- interstitial hydrogen impurity at the interface between Au(001) and β-Ga$_2$O$_3$(100), 2D concentration of 2.83×10¹⁴ atoms per cm²: HSE06 (remark: a lone dopant may differ; an idealized interface; the same calculation in r2SCAN failed its lab check on Si and Ge) energy relative to the main interface site (as an interstitial, in the interior of β-Ga2O3) 1.31 eV, energy relative to the main interface site (as an interstitial, in the interface) 0.00 eV, energy relative to the main interface site (as an interstitial, in the interior of Au) 0.64 eV
- chlorine interstitial defect at the interface formed by Si$_{0.75}$Ge$_{0.25}$ on the (001) face of silicon, 2D concentration of 1.69×10¹⁴ atoms per cm²: r2SCAN (remark: the alloy is an ordered stand-in) energy relative to the main interface site (as an interstitial, in the interior of Si) 0.06 eV, energy relative to the main interface site (as an interstitial, in the interface) 0.00 eV, energy relative to the main interface site (as an interstitial, in the interior of Si0.75Ge0.25) -0.01 eV